First-principles data

a free-standing Hf0.5Zr0.5O2 slab (parent phase: polar orthorhombic Pca21, orientation: (101), cation layers: 8) (polar axis c, Hf and Zr in alternate planes, at -3% biaxial strain, bare) was studied in r2SCAN+rVV10 (remark: not checked against measurements; it may have no barrier to the lower form; only metastable), where its ⟨d_bond⟩ in cation layer 7 from the P+ face equals 2.094 Å and its ⟨d_bond⟩ in cation layer 8 from the P+ face equals 2.061 Å.
Within r2SCAN+rVV10, an unsupported 8-cation-layer ZrO2 (100) slab cleaved from the tetragonal P42/nmc phase (indexed on a 3.6 × 3.6 × 5.2 Å cell, with 3 × (O added as a peroxide) on each face per 37 Å² cell) (remark: not checked against measurements; it may have no barrier to the lower form; only metastable) is found to have a mean cation–anion bond length in cation layer 7 (numbered from the higher-vacuum-level side) of 2.145 Å and a mean cation–anion bond length in cation layer 8 (numbered from the higher-vacuum-level side) of 2.156 Å.